Computed values

Br2 H2 I1 Rb1 (Cm), gap: HSE06, wavelength: 589, thickness: 500
functional: an independent-particle absorption spectrum with spin-orbit coupling (PBE, with HSE06's shift)
Abbe number including spin–orbit coupling: 27.4